Simulation summary

[harmonic transition-state theory on RPBE//rev-vdW-DF2] the reaction Ru(EtCp)(dmpd)* → Ru(EtCp)* + dmpd* on Ru(10-15), dmpd: 2,4-dimethylpentadienyl: log10 of the forward rate constant in s⁻¹ (200 °C) = 11.4, log10 of the forward rate constant in s⁻¹ (300 °C) = 11.7, log10 of the forward rate constant in s⁻¹ (400 °C) = 11.9
[harmonic transition-state theory on optB88-vdW//rev-vdW-DF2] Rh(hfac)(CO)2* → Rh(CF3C(O)CC(CF3)O)(CO)2* + H* step on a rhodium(111) surface precovered with 10.2 silicon atoms per nm², 1.57 nm² cell, hfac: hexafluoroacetylacetonate (remark: the same calculation in rev-vdW-DF2 missed its lab check on clean surfaces' barriers; the surface itself rearranges; the barrier may be too high, as the path starts above the reactants' lowest state; may be too fast, as any rise to the separated fragments isn't counted): log10 of the forward rate constant in s⁻¹ (200 °C) = 5.5, log10 of the forward rate constant in s⁻¹ (300 °C) = 6.8, log10 of the forward rate constant in s⁻¹ (400 °C) = 7.7
[harmonic transition-state theory on optB88-vdW//rev-vdW-DF2] reaction Ir(MeCp)(chd)* + O* → Ir(cyclo[C(CH2)CHCHCHCH])(chd)* + OH* on Ir(100), chd: 1,3-cyclohexadiene (remark: the same calculation in rev-vdW-DF2 missed its lab check on barriers; an adsorbate's ring lies on the surface, and has nearly left its metal): log10 of the forward rate constant in s⁻¹ (200 °C, per site at unit coverages) = 3.4, log10 of the forward rate constant in s⁻¹ (300 °C, per site at unit coverages) = 5.0, log10 of the forward rate constant in s⁻¹ (400 °C, per site at unit coverages) = 6.1, log10 of the backward rate constant in s⁻¹ (300 °C, per site at unit coverages) = -7.0